{"compound": "hexagonal SiC (4H, P6₃mc) with 3.0×10²¹ Mn atoms/cm³ occupying 6.25% of the C positions", "system": "periodic array of neutral dopants, site beside 4 Si (hexagonal), at the undoped r2SCAN lattice, site symmetry m, no spin-orbit coupling", "method": "r2SCAN", "remark": "not checked against measurements; another form is close in energy, and other methods may prefer it", "computed band-centre energy of the second-lowest majority-spin gap-state band, referenced to the VBM [eV]": 1.07, "computed E_min − E_VBM of the second-lowest majority-spin impurity band in the gap [eV]": 0.69, "computed E_max of the second-lowest majority-spin gap-state band above the VB edge [eV]": 1.34, "fractional occupancy of the second-lowest impurity band in the band gap, majority spin [%]": 100, "fraction of the second-lowest majority-spin impurity band in the gap localized on Mn [%]": 79, "contribution of the neighbors of Mn to the second-lowest majority-spin impurity band in the gap [%]": 6}
{"compound": "C2/m β-Ga2O3 with 8.33% Mn-for-Ga substitution (3.2×10²¹ dopants per cm³)", "system": "periodic array of neutral dopants, site beside 6 O, at the undoped r2SCAN lattice, site symmetry m, no spin-orbit coupling", "method": "r2SCAN", "remark": "not checked against measurements; another form is close in energy, and other methods may prefer it", "computed band-centre energy of the second-lowest majority-spin gap-state band, referenced to the VBM [eV]": 2.70, "computed E_min − E_VBM of the second-lowest majority-spin impurity band in the gap [eV]": 2.49, "computed E_max of the second-lowest majority-spin gap-state band above the VB edge [eV]": 2.80, "fractional occupancy of the second-lowest impurity band in the band gap, majority spin [%]": 0.0, "fraction of the second-lowest majority-spin impurity band in the gap localized on Mn [%]": 65, "contribution of the neighbors of Mn to the second-lowest majority-spin impurity band in the gap [%]": 27}